Simulation summary

CuPtS2 [Pmna] was studied in r2SCAN+SOC, where its formation energy equals -0.4 eV per atom.
ordered Ga0.25Al0.75As0.75Sb0.25 [P3m1] (under biaxial strain of +2.4% in the (0001) plane, other dimensions fixed) was studied in PET-MAD-S 1.6 (machine-learned potential), where its energy relative to the unstrained cell equals 12.94 meV/atom and its mean in-plane stress, positive in tension equals 3.367 GPa.
Al6BGaN8 [P-4m2] was studied in DFT (r2SCAN), where its formation energy equals -1.4 eV per atom.
ordered In1.5Al0.5AsBi [Fmm2] was studied in DFT (r2SCAN), where its formation energy equals -0.2 eV per atom.
Within WC, As4GeMg2Pb [I-4] is found to have a volume of 27 Å³ per atom.
AgAuInPd [I-4m2] was studied in HISS, where its lowest optical phonon at the zone centre (negative if imaginary) equals 87.58 cm⁻¹.
Within HSEsol+SOC, ordered LiBa0.5Ca0.5Sb [P-3m1] is found to have a volume of 27 Å³ per atom.
Within DFT-PBEsol, HfLiTi [P4/nmm] is found to have a formation energy of 0.2 eV per atom.
Within DFT (r2SCAN), ordered Rb0.5K0.5Au2P [I-4] (remark: doubtful) is found to have a static dielectric constant of 17.
IrRuSc2 [P4/mmm] was studied in PET-OMAD-S (machine-learned potential), where its elastic constant C44 equals 58.77 GPa, its Poisson's ratio (Hill average) equals 0.306, its longitudinal speed of sound in a polycrystal equals 4.942 km/s, its transverse speed of sound in a polycrystal equals 2.615 km/s and its elastic Debye temperature equals 345.5 K.
Within DFT (LDA), Al2PdPt [P4/mmm] is found to have a formation energy of -0.9 eV per atom.
BaISe [Immm] was studied in DFT (r2SCAN), where its static dielectric constant equals 7.